Computed values

[HSE06] orthorhombic lanthanum yttrium oxide (Pnma), (001) plane strained biaxially by +2.4%: calculated minimum direct band gap = 6.331 eV
[PBEsol+SOC] MnPdNi₁₀ (C2/m): net spin moment = 0.8 μB per atom
[HSE06] In2Ga2PAs3 (R3m), +2% biaxial strain in the (10-10) plane: calculated band gap Eg = 0.3 eV
[MACE-MPA-0 (machine-learned potential)] LaHf3 (Cmmm): formation energy per atom = 0.2 eV/atom